## C (Fd-3m), recoil event initiated on the carbon sublattice, PKA coordinated by 4 C, 184-atom supercell, 0 K, recoil direction [-1 0.19 0], 47° from the direction to a bonded neighbor, impact parameter 0.7 Å with the C atom 3.5 Å ahead, single trajectory, PKA energy 35.7 eV
PBEsol on r2SCAN geometries results
remark: not checked against measurements
maximum potential energy along the trajectory relative to the perfect crystal: 27.41 eV

## Si(001)-2×1 with H termination outside the reaction site and one C substituted for the first atom's dimer partner, reaction Cl* + H* → HCl(g) (recombinative desorption) at neighbouring atoms of two dimers in one row (Si-Cl and Si-H), 2.36 nm² surface cell
HSE06-D3(BJ)//r2SCAN+rVV10 with a ωB97M-V cluster correction results
remark: not checked against measurements; a state with two lone dangling bonds may have a lower, spin-polarized form
energy of reaction to the adsorbed products (desorption not included): 3.23 eV

## aqueous dissociation ([CeF(H2O)7]^2+ = [CeF(OH)(H2O)5]^+ + H2O + H^+)
ωB97M-V/C-PCM//B3LYP-D4 with no outer waters and a literature proton hydration energy results
remark: the same calculation in ωB97M-V/SMD missed its lab check
dissociation constant (pKa, 25 °C): 8.9

## MgO (Fm-3m), P on O's site, charge 0, spin 1/2, about D3d symmetry, nucleus: O with 6 Mg at 2.09 to 2.18 Å, 3.01 Å from the atom with the most spin, mean of 6 alike
PBEsol on HSE06 geometries results
Fermi contact hyperfine coupling a<sub>iso</sub> of ¹⁷O: -14.3 MHz
anisotropic part b of the ¹⁷O hyperfine interaction (A∥ = a<sub>iso</sub> + 2b): -7.58 MHz
oxygen-17 quadrupole coupling constant (QCC): -0.43 MHz
atomic spin population (Voronoi partitioning): 0.049 electrons

## zircon-type HfO<sub>4</sub>Si, Si on the Hf site, charge state -2
DFT-r2SCAN results
Bader charge of one Si atom 0.0 Å from the defect center: 1.73 e
mean Bader charge per atom for 2 O atoms lying 1.9 Å from the defect center: -1.58 e
Bader charge of one O atom 2.1 Å from the defect center: -1.53 e
Bader charge of one O atom 2.4 Å from the defect center: -1.49 e
Bader charge of one O atom 2.5 Å from the defect center: -1.47 e
mean Bader charge per atom for 2 O atoms lying 2.6 Å from the defect center: -1.48 e

## zincblende CdS, substitutional Cl on the S site
HSE06 + a hydrogenic model with r2SCAN's band mass results
remark: this method missed its lab check
charge-state transition level (+/0) referenced to the VBM: 2.08 eV
donor ionization energy (+/0): 0.03 eV
measured: CdS (P63mc): defect level below the conduction band 0.03 eV (for Cl, donor, on S site)

## the gas-phase dissociative ionization e⁻ + GeH2Ph → GeH2⁺ (as loosely held pieces) + Ph + 2 e⁻
PBE0-D3(BJ)//ωB97X-D3(BJ) results
remark: not checked against measurements
minimum energy thermochemically required for the reaction at 0 K: 11.50 eV

## ZrO<sub>2</sub> in the antipolar Pbca structure with a cation-site Ti doping level of 18.8%, fully relaxed, single Zr<sub>26</sub>Ti<sub>6</sub>O<sub>64</sub> SQS
DFT-PBEsol results
remark: not checked against measurements
energy referenced to the polar Pca21 structure: -1.8 meV per formula unit

## reaction Al(C2H5)(EtCp)* → Al(C2H5)* + (EtCp)* on Al/Ir-terminated IrAl(110)
RPBE//rev-vdW-DF2 results
remark: this method puts whole depositions too far uphill
ΔE<sub>r</sub> (each adsorbed species calculated separately): -0.26 eV

## second intermediate in the aqueous cleavage of the Si-O bond of Si(OH)2-O in the ring Si(OH)2O(Si(OH)2O)2 (a cluster model of strained SiO2) by acid hydrolysis with H3O⁺, 3 further explicit waters, etchant at 1 mol/L, associative path; at this point: adduct
B3LYP-D4/C-PCM results
Si-O bond distance (bond to the leaving group): 1.959 Å

## a-SiO<sub>2</sub> (4.1 OH/nm²), reaction O-H* + SiMe3(NMe2) → O-SiMe3* + HNMe2 (SiMe3(NMe2) = (dimethylamino)trimethylsilane), 1.45 nm² supercell, gas pressure 10 Pa
transition-state theory on optB88-vdW//r2SCAN+rVV10 results
remark: not checked against measurements; one patch of a glass that a learned potential made; the slab has a lower form
Arrhenius activation energy for product desorption into the gas phase at 250 °C: 0.57 eV
common logarithm of k<sub>des</sub> in s⁻¹ for the volatile product at 250 °C: 10.3

## amorphous In-Ga-Zn-O (In:Ga:Zn = 4:2:3), Ga atom (neighbours O at 1.85, 1.85 and 1.89 Å; H at 1.60 Å; nearest metal Zn at 2.89 Å; 1.6 Å from the defect) at interstitial H (charge -1; as H on metal; nearest metals Ga at 1.6 Å, Zn at 2.0 Å, In at 2.7 Å, Zn at 3.0 Å and Zn at 3.3 Å)
LAK ΔSCF on r2SCAN geometries results
remark: not checked against measurements; a learned potential made the glass; usually not the lowest form at this charge; without the cell's charged background, about 0.2 eV higher per unit of positive charge
Ga 2p chemical shift in binding energy, referenced to the average of all Ga sites in the defect-free film: -0.26 eV

## scandium-doped HfO<sub>2</sub>, monoclinic P21/c polymorph, 6.25% cation-site substitution, 1.56% of O sites vacant as compensation, in-plane cell vectors of the polar phase's (001) plane scaled by 0% biaxial strain, own orientation of lowest energy, one special quasi-random Hf<sub>30</sub>Sc<sub>2</sub>O<sub>63</sub> cell
DFT (LDA) results
remark: not checked against measurements
mean static k value at fixed strain: 17.2
ε<sub>⊥</sub> at constant strain (long axis ∥ film normal, twofold axis in the film plane): 14.6
ε<sub>∞</sub> (mean): 4.97
smallest principal component of the clamped static dielectric tensor: 14.3
second-largest principal static permittivity at constant strain: 18.3
highest principal component of the static clamped-strain permittivity: 19.0

## the aqueous cleavage of the Sb-O bond of Sb(OH)2-OSb(OH)2 (a cluster model of the native oxide of a III-V compound of Sb) by H2O2 (keeping its O-O bond), 3 further explicit waters, etchant at 1 mol/L, associative path
r2SCAN-D4/SMD//B3LYP-D4 results
remark: this method missed its lab check
Gibbs free energy of activation ΔG‡ at 25 °C for the greatest climb from the reactants or any previously reached minimum: 49.5 kJ/mol
log10 of the Eyring rate constant per bond (s⁻¹) at 25 °C and 1 M etchant: 4.1

## Ti(OMe)4 adsorbed on bare Rh(111), molecularly adsorbed at 1.01 per nm²
r2SCAN+rVV10 results
Bader net charge on the adsorbed molecule or its fragments: -0.16 e
ΔΦ<sub>ads</sub>: -1.05 eV

## low-density a-InGaZnO<sub>4</sub> (ρ = 5.24 g/cm³), O atom (bonded to 1 Ga and 2 Zn at 1.83 to 2.01 Å), sample 5, generated by quenching, no defect introduced
r2SCAN with semicore states results
remark: such values missed their lab check; a learned potential made the glass
¹⁷O quadrupole coupling C_Q (eQV_zz/h): -4.59 MHz

## *ScCl<sub>3</sub> + *AlI<sub>2</sub> → *AlClI<sub>2</sub> + *ScCl<sub>2</sub> on the mixed Al/Sc-terminated Al<sub>3</sub>Sc(111) surface
harmonic transition-state theory on optB88-vdW//rev-vdW-DF2 results
remark: the same calculation in rev-vdW-DF2 missed its lab check on barriers; the barrier may be too low, as DFT didn't follow the whole path
log10 of the forward rate constant in site⁻¹ s⁻¹ at 200 °C and unit coverages: 5.9
log10 of the forward rate constant in site⁻¹ s⁻¹ at 300 °C and unit coverages: 7.3
log10 of the forward rate constant in site⁻¹ s⁻¹ at 400 °C and unit coverages: 8.2
300 °C reverse rate constant per site at unit coverages, log10(k/s⁻¹): 13.1

## gas-phase TaI<sub>5</sub> + Si<sub>2</sub>H<sub>6</sub> silylation product complex before separation into Ta(SiH<sub>3</sub>)I<sub>4</sub> and SiH<sub>3</sub>I, spin-zero state
ωB97M-V//ωB97X-D3(BJ) results
remark: not checked against measurements
ΔH(298 K) relative to separated reactants: -1.8 kJ/mol

## alpha-Al<sub>2</sub>O<sub>3</sub>, substitutional C on the O site neighboring the H interstitial, lowest-energy configuration for each charge state
DFT-HSE06 results
remark: not checked against measurements
relaxation volume in charge state 0: 6.5 Å³

## wurtzite ZnO (P63mc), Li on Zn's site, net spin 1 μB at charge 0 and 0 μB at charge -1
DD-r2SCAN results
remark: this level is far from its measurements
configuration-coordinate difference ΔQ between the q = 0 and q = -1 equilibrium geometries: 3.09 amu^½ Å
maximum displacement of any atom between the q = 0 and q = -1 geometries: 0.36 Å

## clean TiN(100), ordered monolayer of the phosphonic acid C10H6F17O3P (R-PO(OH)2 → RPO3* + H2, R = 1H,1H,2H,2H-perfluorodecyl), 2-molecule cell, 3.74 molecules/nm²
r2SCAN+rVV10 on rev-vdW-DF2 geometries results
remark: this kind of calculation missed its lab check; such changes were mostly too negative
work function shift ΔΦ on coating: 2.95 eV

## interstitial C near the interface of SiO2 on 4H-SiC(1-100), 0.9 Å into the 4H-SiC from interface 1, bonded to 3 C at charge +2, bonded to 3 C + 1 Si at charge -4
DFT-HSE06 results
remark: one site in one model; the defect moves or rebonds away from this site
net spin polarization N↑ − N↓ in charge state -3: 1 μ_B
shortest bond length of the C atom, to C, charge state -3: 1.483 Å
IAO charge of the C atom, charge state -3: -0.06 e
Hirshfeld spin population of the most spin-polarized atom, C, charge state -3: 0.32 μ_B

## polar orthorhombic (Pca21) HfO2 with Gd on 6.25% of the cation sites, Ti on 3.12% of the cation sites and compensating vacancies on 1.56% of the O sites, stress-free, one quasi-random Hf29Gd2TiO63 cell, uniform polarization reversal with oxygen crossing the cation planes, through Pbcm
DFT-r2SCAN results
remark: not checked against measurements
energy barrier for polarization reversal: 162.0 meV per formula unit
end-point energy difference of the switching path (final minus initial) at fixed dopant arrangement: 8.5 meV per formula unit
P<sub>s</sub> = ΔP/2 along the c axis: 69.2 μC/cm²

## bare Ru(0001), reaction Hf(NEtMe)4 → C12H31HfN4* + H* (by C-H scission; Hf(NEtMe)4 = tetrakis(ethylmethylamido)hafnium) at a full inhibitor layer of ethanol (bound by EtOH → C2H5O* + ½ H2; 5.7 per nm²), less one molecule per cell,, 1.57 nm² cell, gas at 10 Pa
transition-state theory on rev-vdW-DF2//r2SCAN+rVV10 results
remark: not checked against measurements; with estimated vibrations
Arrhenius activation energy E<sub>a</sub> with the adsorbed state as initial state, T = 250 °C: 0.83 eV
lg(k/s⁻¹) for the reaction starting from the adsorbed state, 250 °C: 1.8
lg(k<sub>rev</sub>/s⁻¹), T = 250 °C: 6.4
decadic logarithm of the reaction probability per incident molecule at 250 °C: -13.5

## Co (Fm-3m), free-standing 2.2 nm thick (111) film, 11 atomic layers, 300 K, current along [10-1]
DFT-PBEsol results
remark: not checked against measurements
ballistic conductance normalised to width: 37.1 G₀/nm
Sharvin conductance per unit area: 1.31 ×10¹⁵ S/m²
ballistic conductance per unit area normalised by its bulk value: 0.787
conductivity normalised by its bulk value at the same constant τ: 0.778
G↑/(G↑ + G↓) in the ballistic limit (↑ = majority spin): 40 %

## amorphous In-Ga-Zn-O (In:Ga:Zn = 10:1:1), O atom (bonded to 3 In at 2.05 to 2.18 Å), sample 2, generated by quenching, no defect introduced
DFT-r2SCAN results
remark: such values missed their lab check; a learned potential made the glass
¹⁷O quadrupole coupling C_Q (eQV_zz/h): 3.75 MHz
EFG asymmetry parameter η: 0.33

## CdTe (F-43m), antimony on a tellurium site at a coherent twin boundary (CTB) on (111), rotation-type twin, total supercell charge -1
DFT-r2SCAN results
remark: not checked against measurements
dopant segregation energy at the site closest to the fault plane, taken from the side of the polar fault with the lower dopant energy, negative values meaning segregation is favored: 0.014 eV
dopant segregation energy at the most favorable site near the fault, taken from the side of the polar fault with the lower dopant energy, negative values meaning segregation is favored: 0.008 eV

## W (Im-3m), isolated [100] nanowire with a diameter of 1.7 nm, made, 45 atoms/cell
DFT-r2SCAN results
N(E<sub>F</sub>): 0.699 states/(eV atom)

## gas-phase reaction SiCl<sub>2</sub>⁻ → SiCl + Cl⁻
ωB97M-V//ωB97X-D3(BJ) results
remark: not checked against measurements
fragmentation energy at 0 K: 2.03 eV

## the reaction CH2C(C)CH2* → CH2CC* + CH2* on Mo/N-terminated β-Mo2N(001)
rev-vdW-DF2 results
remark: this method missed its lab check; the program warned about an electronic state
E<sub>TS</sub> − E<sub>IS</sub>, with the adsorbed reactant as initial state: 1.59 eV

## AlH(CH<sub>3</sub>)<sub>2</sub> + Al(C<sub>2</sub>H<sub>5</sub>)<sub>3</sub> → Al(C<sub>2</sub>H<sub>5</sub>)(CH<sub>3</sub>)<sub>2</sub> + AlH(C<sub>2</sub>H<sub>5</sub>)<sub>2</sub> (gas-phase ligand exchange)
ωB97X-D3(BJ) results
reaction entropy ΔS<sub>r</sub> (298 K, 1 bar): 13.5 J/(mol K)
zero-point vibrational energy contribution to the heat of reaction: 0.4 kJ/mol

## Ta_4 on single-layer MoS<sub>2</sub>, lowest-energy structure found, unreacted with the surface
rev-vdW-DF2 results
remark: the same calculation in r2SCAN+rVV10 missed its lab check; rests on an intact structure that is metastable against reacting with the surface
average adatom–adatom binding energy per atom of the cluster, isolated-adatom reference (positive = attractive): 2.38 eV
E<sub>detach</sub> (one atom to an isolated adatom): 3.41 eV
ΔE per atom relative to bulk metal: 2.74 eV
binding energy per atom relative to free atoms (positive = bound): 5.51 eV